Computed values

HSE06 predicts that CuAgP2N4 in I-4 has a theoretical E_gap of 3.6 eV.
SCAN0 gives Ba2AgSbO6 in I4/m a theoretical lowest direct bandgap of 3.152 eV.
SOGGA predicts that Sn2C11Si in R3m (remark: doubtful: it includes the strain energy of another functional's geometry) has an E_form of 0.5 eV/atom.
r2SCAN gives Sr4PBiO in I4mm (remark: doubtful) a harmonic mean of the directional hole effective masses of 0.359 m_0.
r2SCAN gives Cd5ZnS2Te4 in Cm (under biaxial strain of -1.5% in the (001) plane) an average volume per atom of 30 Å3/atom.
r²SCAN+rVV10 predicts that Ge2ZnO2Cl2 in C2/m (remark: doubtful: two programs disagree under rev-vdW-DF2) has a unit-cell edge length a of 11.74 angstrom.
r2SCAN predicts that Pb4Sn3Te7 in R3m (-2.4% biaxial strain in the (0001) plane) has an average volume per atom of 33 Å3/atom.
HSE06 predicts that KSrP in P4/nmm has a theoretical E_gap of 1.7 eV.
r2SCAN predicts that Ba7Sc3N2 in I4/mmm has an average volume per atom of 41 Å3/atom.
LDA predicts that RhCu2 in Cmcm has a density of states within about 0.2 eV of the Fermi energy of 1.030 states/eV per atom.
PET-OMAD-S (machine-learned potential) predicts that Ge4Sn4S2Te5Se in P2/m (under biaxial strain of +3% in the (001) plane) has an average volume per atom of 26 Å3/atom.
PET-OMat-S (machine-learned potential) predicts that Co2Pt5Ni3 in C2/m (under biaxial strain of +1.6% in the (001) plane) has an average volume per atom of 14 Å3/atom.